{"compound": "(-111) facet of monoclinic HfO2 hydroxylated to 2.3 terminal and 2.3 bridging OH sites per nm²", "system": "band of the bend of CH bonded to two C and Hf (the 2nd highest in wavenumber of 6 such; 2 modes per cell) at the reacting site after the step O-H* + HfCp2Cl2 → O-Hf(C5H5)2Cl* + HCl, lateral cell size 1.3 nm²", "method": "r²SCAN+rVV10", "remark": "not checked against measurements; the product may have lower forms", "per-cell infrared absorption intensity for light polarized normal to the surface [km/mol]": 0.2}
{"compound": "free-standing (111) slab of polar orthorhombic (Pca21) ZrO2 with 6 cation layers", "system": "polarization along c, 1 OH⁻ adsorbed on the positive surface and 1 H⁺ on the negative surface per 46 Å² cell", "method": "one-shot HSE06 on r²SCAN+rVV10 orbitals and geometries", "remark": "not checked against measurements; sensitive to the arrangement of H; the k-mesh can miss a band edge", "ionization energy (IE) of the surface toward which the polarization points [eV]": 7.30, "ionization potential of the negatively polarized surface [eV]": 6.86, "electron affinity (positive polarization face) [eV]": 1.99, "EA of the negatively polarized surface [eV]": 1.55, "calculated electronic band gap (counting any surface states) [eV]": 5.31}
{"compound": "gaseous CaCl2", "system": "name: calcium dichloride", "method": "binary-encounter-Bethe (BEB) theory on G0W0 levels//ωB97X-D3(BJ)", "remark": "not checked against measurements", "total electron impact ionisation cross-section at 100 eV [Å²]": 9.93, "total electron impact ionisation cross-section at 200 eV [Å²]": 7.35, "total electron impact ionisation cross-section at 500 eV [Å²]": 4.08, "total electron impact ionisation cross-section at 1000 eV [Å²]": 2.41}
{"compound": "the aqueous conversion of [Zr(C7H5O2)(OH)3(H2O)2] (distorted octahedral, singlet, ligand bound by 1 carboxyl O) to [Zr(C7H5O2)(OH)3(H2O)3] (capped octahedral, singlet, ligand bound by 1 carboxyl O)", "system": "balanced by liquid water; ligand, in any protonation state: benzoate", "method": "PBE0-D3(BJ)/SMD//B3LYP-D4 with no outer waters", "remark": "not checked against measurements", "ΔG° at 25 °C [kJ mol⁻¹]": 37.2}
{"compound": "CO at the H-terminated 4H-SiC(000-1) surface, one H atom per topmost C", "system": "adsorbed as the whole molecule, 1.02 per square nanometre", "method": "r²SCAN+rVV10", "net atoms-in-molecules (Bader) charge on the adsorbate [e]": -0.01, "adsorption-induced change in vacuum level, ΔE_vac [eV]": 0.00}
{"compound": "amorphous Ta2O5 with 4.7 OH per nm²", "system": "reaction O-Ti(OiPr)3* + H2O → O-Ti(OH)(OiPr)2* + iPrOH (co-reactant's ligand exchange; following O-H* + Ti(OiPr)4 → O-Ti(OiPr)3* + iPrOH; the grafted Ti is bonded to two O and one OH of the surface), 1.27 nm² cell", "method": "RPBE//r²SCAN+rVV10", "remark": "r2SCAN+rVV10 missed its lab check on barriers; one patch of a glass that a learned potential made; the barrier may be largely the molecule's release from another site", "forward reaction barrier from the adsorbed state [eV]": 0.40, "ΔE‡ measured from the infinitely separated reactants [eV]": 0.21, "energy barrier of the reverse surface reaction, from adsorbed products [eV]": 0.05}
{"compound": "t-phase HfO2 (space group P42/nmc) with 6.25 cation% Sr and 6.25 cation% W", "system": "zero stress, one Hf28Sr2W2O64 special quasirandom structure (SQS)", "method": "PBEsol", "remark": "the same calculation in r2SCAN+rVV10 missed its lab check; the tetragonal cell is distorted, and is tetragonal only on average", "relative energy with respect to the ferroelectric Pca2_1 phase [meV per formula unit]": 5.1}
{"compound": "the reaction Ti(C6H6)2* → Ti(cyclo[CCHCHCHCHCH])(C6H6)* + H* on N/Ti-terminated TiN(100)", "method": "RPBE//rev-vdW-DF2", "remark": "the barrier may be too low, as DFT didn't follow the whole path", "transition-state energy relative to the gas-phase reactant [eV]": 1.44}
{"compound": "β-Si3N4(0001) with 6.0 NH2 and 6.0 NH per nm²", "system": "band of the rock of NH2 bonded to Hf and Si (mixed with the Si-N stretch of NH2 bonded to Hf and Si; one mode per cell) at the reacting site before the step N-HfCl2(NH2)* + NH3 → N-HfCl(NH2)2* + HCl (earlier: HfCl4 binds at N-H and loses Cl as HCl, then NH3 replaces the grafted group's Cl with NH2, releasing HCl), 1.5 nm² cell", "method": "rev-vdW-DF2", "remark": "such values missed their lab check in r2SCAN+rVV10", "harmonic wavenumber [cm⁻¹]": 819}
{"compound": "surface step SiHOCH(CH3)2* → CH3CH(CH3)O* + SiH* on silicon/titanium-terminated C54-TiSi2(131), cell axes a < b < c", "method": "r²SCAN+rVV10//rev-vdW-DF2", "remark": "the same calculation in rev-vdW-DF2 missed its lab check", "activation barrier relative to the adsorbed reactant [eV]": 0.13}
{"compound": "the reaction COH* → CO* + H* on Rh(100)", "method": "RPBE//rev-vdW-DF2", "activation barrier relative to the adsorbed reactant [eV]": 1.01}
{"compound": "F impurity at the (11-23) symmetric tilt boundary with [1-100] tilt axis in hexagonal close-packed Ru", "system": "preferred segregation site, areal solute density 1/0.83 nm⁻²", "method": "r2SCAN", "distance from the F solute to the nearest Ru atom [Å]": 2.17, "q_Bader of the F solute [e]": -0.71, "fluorine solute atomic volume from Voronoi analysis [Å^3]": 14.8}
{"compound": "titanium carbide", "space_group": "Fm-3m", "system": "I at an interstitial site, minimum-energy configuration, I_C plus kicked-out C, I coordination 6 Ti + 13 C, off-lattice host C", "method": "r2SCAN", "Bader charge on I [e]": -0.51, "Bader atomic volume of iodine [Å^3]": 19.8}
{"compound": "SiH2Cl2* → SiH2Cl* + Cl* step on RhSi(011) with Si termination, MnP prototype, axes b < a < c, and 10.1 F per nm² preadsorbed", "system": "simulation cell of 1.58 nm² in the surface plane", "method": "optB88-vdW//rev-vdW-DF2", "remark": "the same calculation in rev-vdW-DF2 missed its lab check on clean surfaces' barriers; the layer has a lower arrangement that the search missed; the surface itself rearranges; counts from the reactant's rearranged layer; the top may be too high, as its layer is in a higher form than the reactant's; may include a further rebuilding of the surface; any barrier to entering the layer is left out; only an estimate, as no saddle converged", "transition-state energy relative to the gas-phase reactant [eV]": 0.13}
{"compound": "substitutional F at the O site in a-InGaZnO with In:Ga:Zn = 3:1:2", "system": "in place of an O atom that was bonded to four In atoms at 2.08, 2.16, 2.20 and 2.28 Å", "method": "DD-PBE0", "remark": "a learned potential made the glass; not checked against measurements; one site in one model", "Fermi level, counted upwards from the conduction band minimum, at which the ion takes two electrons and parts into a neutral O vacancy and a distant ion (charge +1) [eV]": 0.13}
{"compound": "H-terminated Si(110) (one H per surface Si atom)", "system": "reaction Si-H* + Ti(NMe2)4 → Si-Ti(NMe2)3* + HNMe2 (ligand exchange on a hydrogen-ended surface), periodic cell with a 1.25 nm² cross section", "method": "r²SCAN+rVV10", "zero-point vibrational energy (ZPVE) correction to the energy of reaction, from separated reactants to separated products [eV]": 0.10}
{"compound": "amorphous Si2N2O with surface concentrations [NH2] = 1.7 nm⁻², [OH] = 3.4 nm⁻² and [NH] = 3.4 nm⁻²", "system": "etch step (*NH)2(*O)Si(OH) + HF(g) + HF(g) → (*NH)2SiF(OH) + *OH + HF(g) (HF breaking the Si-O back bond, with a second HF as the proton's relay), at the Si atom initially bonded to two O (1.62, 1.66 Å) and two N (1.70, 1.73 Å), 1.66 Å bond cleaved, 1.18 nm² surface cell", "method": "r²SCAN+rVV10", "remark": "not checked against measurements; one patch of a glass that a learned potential made; one site of one small amorphous model; the surface is metastable, as it has a lower form", "simultaneous adsorption energy of both reactant molecules (below zero when bound) [eV]": -1.74, "energy of the separated products relative to the separated reactants for the best site found [eV]": -0.92}
{"compound": "CH3 adsorbed on Si-terminated IrSi(011) (axes b < a < c) precovered with 8.9 CH3 per nm²", "system": "simulation cell of 1.57 nm² in the surface plane", "method": "r²SCAN+rVV10//rev-vdW-DF2", "remark": "the same calculation in rev-vdW-DF2 missed its lab check on clean surfaces; the layer has a lower arrangement that the search missed", "adsorption energy ΔE_ads (exothermic negative) [eV]": -1.42, "coverage-induced change in adsorption energy from the clean surface (positive if weaker) [eV]": 1.29}
{"compound": "beta-gallium oxide", "system": "H at an interstitial site complexed with Zn on the Ga site, charge +1, spin 1/2, on the Ga site with 4 O at a mean 1.84 Å, about C1 symmetry, nucleus: Ga with 4 O at 1.82 to 1.87 Å, 3.25 Å from the atom with the most spin", "method": "HSE06", "remark": "the isotropic part lacks core polarization", "smallest-magnitude principal value of the ⁶⁹Ga hyperfine tensor [MHz]": -22.1, "gallium-69 hyperfine parameter along the principal axis of second-strongest coupling [MHz]": -23.5, "gallium-69 hyperfine parameter along the principal axis of strongest coupling [MHz]": -23.9}
{"compound": "outward diffusion of H at the N-terminated ε-TaN(10-11) surface", "system": "8 H adatoms per cell (9.5 nm⁻²), the most weakly bound one resurfacing from its preferred site at most 2.15 Å deep to its preferred surface site while the rest remain adsorbed", "method": "rev-vdW-DF2", "remark": "not checked against measurements; the highest saddle may be that of a move along the surface; the saddle leads to a state with another adatom moved; not the effective barrier, as the route passes a lower minimum that would trap the atom", "ETS − EIS without zero-point energy [eV]": 1.31}
{"compound": "short-circuited MoN(0001)/ZnO(0001)/MoN(0001) capacitor with a wurtzite film and N-terminated electrodes", "system": "monodomain ferroelectric 8 cation layers thick, NiAs-type MoN constrained to its in-plane lattice, abrupt interfaces", "method": "r²SCAN+rVV10", "remark": "not checked against measurements; an electrode reconstructed; carriers spilled into the film in r2SCAN+rVV10, so barriers and fields reflect a pinned band edge, not the interface", "E⊥ in the film (normal to the film plane, negative if opposing P) [MV/cm]": -2.7}
{"compound": "(0001) LaF3", "system": "ligand transfer F* + BBr3 → Br* + BFBr2, which hands Br to a top La atom (originally bonded to 9 F), lateral cell area of 1.33 nm²", "method": "RPBE//r²SCAN+rVV10", "remark": "r2SCAN+rVV10 missed its lab check on barriers; a lower path may exist", "intrinsic barrier from the adsorbed state [eV]": 0.32, "relative energy of the transition state, with the separated reactants as zero [eV]": 0.24, "transition-state energy relative to the adsorbed products [eV]": 0.92}
{"compound": "a-Ga-Zn-O (cation ratio Ga:Zn = 2:1)", "system": "O atom (bonded to 2 Ga and 1 Zn; 2.92 Å from the defect) at an O vacancy holding two H (charge 0; as two H on metals; the missing O was bonded to 2 Ga and 2 Zn; nearest metals Ga at 2.2 Å, Ga at 2.4 Å, Zn at 2.5 Å, Zn at 2.6 Å and Ga at 3.6 Å)", "method": "HSE06 on r²SCAN geometries", "remark": "such values missed their lab check; a learned potential made the glass", "¹⁷O quadrupole coupling C_Q (eQV_zz/h) [MHz]": 3.51}
{"compound": "polar orthorhombic (Pca21) HfO2 with Mg on 3.12% of the cation sites and compensating vacancies on 1.56% of the O sites", "system": "clamped to the polar phase's (001) plane at +2% biaxial strain, in its own lowest orientation, one quasi-random Hf31MgO63 cell", "method": "PBEsol", "remark": "not checked against measurements", "smallest of the three pseudocubic lattice parameters [Å]": 4.960, "intermediate-length cell edge in the pseudocubic setting [Å]": 5.116, "longest pseudocubic lattice parameter [Å]": 5.325}
{"compound": "a-In–Ga–Zn–O with cation ratio In:Ga:Zn = 3:2:1", "system": "Zn atom (bonded to 4 O; to 5 O without the defect; 2.29 Å from the defect) at an O vacancy (charge +2; the missing O was bonded to 1 In, 1 Ga and 2 Zn; nearest metals In at 2.2 Å, Zn at 2.3 Å, Ga at 2.5 Å, Zn at 2.6 Å and In at 3.6 Å)", "method": "LAK on r²SCAN geometries", "remark": "such values missed their lab check; a learned potential made the glass; includes a lasting rearrangement of the glass", "nuclear quadrupole coupling constant C_Q of ⁶⁷Zn [MHz]": 18.5}
{"compound": "layered hexagonal (held flat) AlN with B on 4.17% of the cation sites and Y on 4.17% of the cation sites", "system": "stress-free, one quasi-random Al44B2Y2N48 cell", "method": "r²SCAN+rVV10", "remark": "not checked against measurements", "a lattice parameter [Å]": 3.281, "lattice constant c [Å]": 4.249}
{"compound": "Ir(111)-(2×2)-O (θ = 1/4, fcc sites)", "system": "C atom (bonded to 3 H and Al) of intact adsorbed AlMeCl2, adsorbed at an areal density of 0.98/nm²", "method": "r²SCAN+rVV10", "remark": "at best metastable, as a reacted form is lower", "interatomic distance between bonded C and H atoms [Å]": 1.09, "interatomic distance between bonded C and Al atoms [Å]": 1.93, "height relative to the topmost heavy atom of the surface before adsorption [Å]": 3.0}
{"compound": "amorphous In-Ga oxide (In:Ga = 1:5)", "system": "O atom (neighbours Ga at 1.85 Å (which has 4 O), Ga at 1.91 Å (4 O), Ga at 1.96 Å (4 O); 2.23 Å from the defect) at an O vacancy (charge +2; the missing O was bonded to 3 Ga; nearest metals Ga at 1.8 Å, Ga at 2.3 Å, Ga at 2.4 Å, Ga at 2.5 Å and In at 3.5 Å), 1 eV broadening, energy scale calibrated to ZnO's measured peak", "method": "r²SCAN with a full core hole", "remark": "not checked against measurements; a learned potential made the glass", "O K-edge XAS peak cross-section (1st of 2 peaks) [Mb]": 1.53, "O K-edge XAS intensity at the top of peak 2 of 2 (as a cross section) [Mb]": 0.75}
{"compound": "silicon-rich hydrogenated amorphous silicon nitride (SiN:H) with 13% H (modelled as Si52N56H16)", "system": "reaction Si-H + H2 → Si-H + H2 of one molecule with one Si-H bond, at one 1.46 Å bond picked as typical, with the attacked Si bonded to 1 H, 2 N and 1 Si, and the leaving H to 1 Si", "method": "rev-vdW-DF2 on r²SCAN+rVV10 geometries", "remark": "the same calculation in r2SCAN+rVV10 missed its lab check on reaction energies; the glass is a bond-switching model; an exchange, so it measures only a rearrangement of the glass", "ΔEr (free gas + empty glass → reacted glass + free gaseous byproduct, < 0 if favorable) [eV]": 0.00}
{"compound": "niobium disilicide", "space_group": "P6222", "system": "Sc on the Si site", "method": "optB86b-vdW on r²SCAN geometries", "remark": "not checked against measurements", "heat of solution of scandium (references: bulk Sc and bulk Si) [eV]": 1.16}
{"compound": "clean GaP(110)", "system": "reaction Be (adatom) + Ga (top layer) → Be (top layer) + Ga (adatom) (an adatom's exchange into the top layer), 1.25 nm² cell", "method": "rev-vdW-DF2//r²SCAN+rVV10", "remark": "not checked against measurements", "activation energy [eV]": 0.36, "reverse activation barrier Ea(rev) [eV]": 1.72}
{"compound": "(110) SrTiO3/CaTiO3 perovskite SL", "system": "3 and 1 cation planes in turn, stress-free, space group Pnc2, pseudocubic axes a ≤ b, single domain at 0 K and fixed strain", "method": "LDA", "remark": "the same calculation in r2SCAN+rVV10 missed its lab check; the cell is polar, so this may be a frozen ferroelectric's response; omits the quantum motion that keeps real SrTiO3 non-polar", "directionally averaged static relative permittivity εr": 201, "ε⊥(ω = 0) normal to the layers": 272, "static dielectric constant ε0 in the a direction": 249, "b-axis static k value": 249, "static relative permittivity along the c axis": 105}